First-principles data

With DFT-r2SCAN, we obtain for hexagonal MoW3S8 (space group P-6m2, #187) a reciprocal of the direction-averaged inverse hole effective mass of 0.645 mₑ.
Calculations on monoclinic Zn2CdMgS4 (space group Pm, #6) ((001)-plane biaxial strain: -1.5%) with DFT-PBE yield a reciprocal of the direction-averaged inverse hole effective mass of 0.447 mₑ, a strain energy of 3.496 meV/atom and an average in-plane stress (tensile positive) of -1.578 GPa.
With SCAN, we obtain for CsCl-type cesium iodide (pressure: 2 GPa) a reciprocal of the direction-averaged inverse hole effective mass of 0.826 mₑ.
Calculations on MgCd2Se3 (space group P21) (-1% uniaxial strain along [010]) with DFT-r2SCAN yield a reciprocal of the direction-averaged inverse hole effective mass of 0.422 mₑ, a strain energy of 0.379 meV/atom and a tension-positive uniaxial stress of -0.430 GPa.
With vdW-DF-cx, we obtain for AuAsSSe (space group R3m) (at 3 GPa) (remark: doubtful: the gap is so narrow that the bands may be inverted) a reciprocal of the direction-averaged inverse hole effective mass of 0.522 mₑ.
Calculations on defect chalcopyrite HgGa2Se4 (space group I-4) (-2% biaxial strain in the (110) plane) with DFT-r2SCAN yield a reciprocal of the direction-averaged inverse hole effective mass of 0.285 mₑ, a strain energy of 5.421 meV/atom and an average in-plane stress (tensile positive) of -1.619 GPa.
Calculations on monoclinic Sc3SbSe3Te3 (space group Pm, #6) with PBE+rVV10L yield a reciprocal of the direction-averaged inverse hole effective mass of 0.326 mₑ.
Calculations on beta-yttrium disilicate (space group C2/m, #12) ((001)-plane biaxial strain: +3%) with DFT-PBE yield a reciprocal of the direction-averaged inverse hole effective mass of 2.071 mₑ.
Calculations on monoclinic ZrHf3S7Se (space group Cm, #8) (under uniaxial strain of +1.2% in the [010] direction) with PBE+D3(BJ) yield a reciprocal of the direction-averaged inverse hole effective mass of 0.395 mₑ, a strain energy of 1.227 meV/atom and a tension-positive uniaxial stress of 1.557 GPa.
With rSCAN, we obtain for tetragonal Ti2PbBaO6 (space group P4/mmm, #123) (at the lattice parameters of SrPbTi2O6) (remark: doubtful) a reciprocal of the direction-averaged inverse hole effective mass of 0.836 mₑ.
Calculations on monoclinic BST50 (BaSrTi2O6) (space group Pm, #6) (pressure: 3 GPa) with DFT-PBEsol (remark: doubtful) yield a reciprocal of the direction-averaged inverse hole effective mass of 1.146 mₑ.
With DFT-PBE, we obtain for ZnTe (space group F-43m) a reciprocal of the direction-averaged inverse hole effective mass of 0.176 mₑ. Measurements on ZnTe (F-43m) find a hole mass of 0.65 m_e (298 K).